Simulation summary

## one In atom on free-standing graphene with a divacancy rebuilt as three pentagons and three heptagons
RPBE on r2SCAN+rVV10 geometries results
remark: not checked against measurements
activation energy for penetration of the sheet from the site where it lands: 7.57 eV

## lone indium atom on a free-standing one-layer 1T-HfS2 membrane with two S vacancies, one in each face and as near each other as possible
HSE06+rVV10 on r2SCAN+rVV10 geometries results
remark: not checked against measurements; assumes that the spin changes freely
activation energy for penetration of the sheet from the site where it lands: 1.43 eV

## one Nb atom on a suspended graphene membrane with two adjacent carbon atoms missing
RPBE on r2SCAN+rVV10 geometries results
remark: not checked against measurements; leaving the opening costs more
activation energy for penetration of the sheet from the site where it lands: 2.28 eV

## free-standing monolayer 1H-MoS2 with three empty S columns encircling one ring and one adsorbed Pt atom
rev-vdW-DF2 on r2SCAN+rVV10 geometries results
remark: not checked against measurements; assumes that the spin changes freely; leaving the opening costs more
activation energy for penetration of the sheet from the site where it lands: 0.70 eV

## one W atom on free-standing monolayer h-BN with a single N vacancy
r2SCAN+rVV10 results
remark: not checked against measurements; assumes that the spin changes freely; leaving the opening costs more
activation energy for passing through the sheet from above, starting from the landing site: 2.65 eV
permeation barrier through the sheet from the lower side, relative to the adsorption site where the atom lands: 2.65 eV

## one Mo atom on substrate-free monolayer 1H-WSe2 with a W-centred vacancy complex that includes all six Se neighbours, three from each face
RPBE on r2SCAN+rVV10 geometries results
remark: not checked against measurements; the empty opening is metastable; leaving the opening costs more
activation energy for penetration of the sheet from the site where it lands: 0.66 eV

## lone vanadium atom on a free-standing one-layer 1T-SnS2 membrane with two S vacancies, one in each face and as near each other as possible
rev-vdW-DF2 on r2SCAN+rVV10 geometries results
remark: not checked against measurements; may not be converged; a trap on the path costs more to leave; assumes that the spin changes freely
activation energy for penetration of the sheet from the site where it lands: 1.45 eV

## isolated Sb atom on substrate-free single-layer h-BN with a 21.8° misorientation tilt boundary of pentagons and heptagons having homonuclear N-N bonds
rev-vdW-DF2 on r2SCAN+rVV10 geometries results
remark: not checked against measurements
activation energy for passing through the sheet from above, starting from the landing site: 3.97 eV
permeation barrier through the sheet from the lower side, relative to the adsorption site where the atom lands: 3.96 eV

## one Bi atom on a substrate-free 1T-TiS2 single layer with an isolated S vacancy in the upper atomic plane of S
rev-vdW-DF2 on r2SCAN+rVV10 geometries results
remark: not checked against measurements
activation energy for passing through the sheet from above, starting from the landing site: 3.08 eV
permeation barrier through the sheet from the lower side, relative to the adsorption site where the atom lands: 2.18 eV

## one Ir atom on a substrate-free 1T-HfSe2 single layer with an isolated Se vacancy in the upper atomic plane of Se
rev-vdW-DF2 on r2SCAN+rVV10 geometries results
remark: not checked against measurements; may not be converged; leaving the opening costs more
activation energy for passing through the sheet from above, starting from the landing site: 1.78 eV
permeation barrier through the sheet from the lower side, relative to the adsorption site where the atom lands: 1.03 eV

## one Fe atom on a substrate-free 1H-WSe2 single layer with an isolated Se vacancy in the upper atomic plane of Se
rev-vdW-DF2 on r2SCAN+rVV10 geometries results
remark: not checked against measurements; assumes that the spin changes freely
activation energy for passing through the sheet from above, starting from the landing site: 2.78 eV
permeation barrier through the sheet from the lower side, relative to the adsorption site where the atom lands: 0.41 eV

## one Pd atom on free-standing monolayer h-BN with a single B vacancy
RPBE on r2SCAN+rVV10 geometries results
remark: not checked against measurements; leaving the opening costs more
activation energy for penetration of the sheet from the site where it lands: 1.65 eV

## isolated Bi atom on free-standing Stone-Wales-defected graphene
rev-vdW-DF2 on r2SCAN+rVV10 geometries results
remark: not checked against measurements
activation energy for penetration of the sheet from the site where it lands: 8.30 eV

## isolated K atom on substrate-free single-layer h-BN with a 21.8° misorientation tilt boundary of pentagons and heptagons having homonuclear N-N bonds
HSE06+rVV10 on r2SCAN+rVV10 geometries results
remark: not checked against measurements
activation energy for passing through the sheet from above, starting from the landing site: 7.77 eV
permeation barrier through the sheet from the lower side, relative to the adsorption site where the atom lands: 7.77 eV
activation energy for penetration of the sheet from its lowest-energy site: 7.51 eV

## one Au atom on free-standing monolayer 1H-MoSe2 with a vacancy of one Mo and all its six Se neighbours
r2SCAN+rVV10 results
remark: not checked against measurements; the empty opening is metastable; the atom falls into the opening, which then holds it; leaving the opening costs more
activation energy for penetration of the sheet from the site where it lands: 0.00 eV

## one Sn atom on a free-standing 1H-NbS2 monolayer with a top-bottom S vacancy pair at the closest possible separation
r2SCAN+rVV10 on rev-vdW-DF2 geometries results
remark: not checked against measurements; noisy, as this method makes the sheet falsely magnetic
activation energy for penetration of the sheet from the site where it lands: 2.16 eV

## one Ga atom on free-standing monolayer 1H-MoS2 with a vacancy of one Mo and three of its S neighbours (cut from the upper face)
rev-vdW-DF2 on r2SCAN+rVV10 geometries results
remark: not checked against measurements; a trap on the path costs more to leave; from below, a trap on the path costs more to leave; leaving the opening costs more
activation energy for passing through the sheet from above, starting from the landing site: 0.21 eV
permeation barrier through the sheet from the lower side, relative to the adsorption site where the atom lands: 0.21 eV

## one Mn atom on free-standing monolayer 1H-MoSe2 with one Se vacancy in the upper face
RPBE on r2SCAN+rVV10 geometries results
remark: not checked against measurements; assumes that the spin changes freely
activation energy for passing through the sheet from above, starting from the landing site: 2.84 eV
permeation barrier through the sheet from the lower side, relative to the adsorption site where the atom lands: 0.66 eV

## one Y atom on free-standing graphene with a divacancy
RPBE on r2SCAN+rVV10 geometries results
remark: not checked against measurements; leaving the opening costs more
activation energy for penetration of the sheet from the site where it lands: 2.16 eV

## lone In adatom on a suspended 1H-MoS2 sheet, one layer thick, with a 21.8° tilt boundary of pentagons and heptagons with S-S bonds
r2SCAN+rVV10 results
remark: not checked against measurements
activation energy for penetration of the sheet from the site where it lands: 2.06 eV

## isolated Li atom on a suspended pristine 1T-ZrS2 monolayer
RPBE on r2SCAN+rVV10 geometries results
remark: not checked against measurements; may not be converged
activation energy for penetration of the sheet from the site where it lands: 3.28 eV

## one Ir atom on defect-free freestanding single-layer 1H-NbS2
RPBE on rev-vdW-DF2 geometries results
remark: not checked against measurements; a trap on the path costs more to leave
activation energy for penetration of the sheet from the site where it lands: 2.14 eV

## one Ag atom on unsupported monolayer h-BN with one missing B atom
r2SCAN+rVV10 results
remark: not checked against measurements; assumes that the spin changes freely; leaving the opening costs more
activation energy for penetration of the sheet from the site where it lands: 1.30 eV

## single Y atom on freestanding monolayer 1H-WS2 with one W and three adjacent S atoms removed from the upper face
rev-vdW-DF2 on r2SCAN+rVV10 geometries results
remark: not checked against measurements; leaving the opening costs more
activation energy for passing through the sheet from above, starting from the landing site: 0.73 eV
permeation barrier through the sheet from the lower side, relative to the adsorption site where the atom lands: 0.31 eV
activation energy for penetration of the sheet from its lowest-energy site: 0.91 eV

## one Ir atom on a substrate-free 1H-WSe2 single layer with an isolated Se vacancy in the upper atomic plane of Se
HSE06+rVV10 on r2SCAN+rVV10 geometries results
remark: not checked against measurements; from below, a trap on the path costs more to leave
activation energy for passing through the sheet from above, starting from the landing site: 3.60 eV
permeation barrier through the sheet from the lower side, relative to the adsorption site where the atom lands: 0.38 eV

## one Ir atom on defect-free freestanding single-layer 1H-MoS2
r2SCAN+rVV10 results
remark: not checked against measurements
activation energy for penetration of the sheet from the site where it lands: 3.20 eV

## one Sn atom on free-standing pristine monolayer 1H-WS2
rev-vdW-DF2 on r2SCAN+rVV10 geometries results
remark: not checked against measurements; assumes that the spin changes freely
activation energy for penetration of the sheet from the site where it lands: 7.25 eV

## single Ag atom on a free-standing 1H-MoS2 sheet one layer thick, with one S vacancy on its upper face, stretched 2% biaxially
HSE06+rVV10 on r2SCAN+rVV10 geometries results
remark: not checked against measurements
activation energy for passing through the sheet from above, starting from the landing site: 4.66 eV
permeation barrier through the sheet from the lower side, relative to the adsorption site where the atom lands: 3.32 eV

## one W atom on defect-free freestanding single-layer 1H-NbS2
RPBE on rev-vdW-DF2 geometries results
remark: not checked against measurements
activation energy for penetration of the sheet from the site where it lands: 2.42 eV

## one Pt atom on a substrate-free 1H-MoSe2 single layer with an isolated Se vacancy in the upper atomic plane of Se
RPBE on r2SCAN+rVV10 geometries results
remark: not checked against measurements
activation energy for passing through the sheet from above, starting from the landing site: 4.54 eV
permeation barrier through the sheet from the lower side, relative to the adsorption site where the atom lands: 1.86 eV

## single scandium atom on free-standing graphene with a triple vacancy
HSE06+rVV10 on r2SCAN+rVV10 geometries results
remark: not checked against measurements; leaving the opening costs more
activation energy for penetration of the sheet from the site where it lands: 0.04 eV

## one Hf atom on free-standing monolayer 1H-MoS2 with one Mo vacancy
r2SCAN+rVV10 results
remark: not checked against measurements; the atom falls into the opening, which then holds it; leaving the opening costs more
activation energy for penetration of the sheet from the site where it lands: 0.00 eV